Simulation summary

When V_Th^0 in hexagonal ThRhIn (space group P-62m, No. 189) is calculated with r²SCAN, the change of the net moment by a vacancy is 0.00 μB.

We ran r²SCAN on tetragonal MgRuGa (space group I4mm, No. 107) and found that its shear modulus is 64 GPa and its Young's modulus is 156 GPa.

When Cl_i in hexagonal Ni5Si3 (space group P6_3/mcm, No. 193) is calculated with r²SCAN, the binding energy of one added Cl atom is -2.39 eV, the volume that one added Cl atom takes up is 19.2 Å³ and the change of the cell's net moment with one Cl atom added is 0.00 μB.

When a (001)-oriented tetragonal Pr2O2Te surface (space group I4/mmm, No. 139) is calculated with r²SCAN, the surface energy is 0.7 J/m2.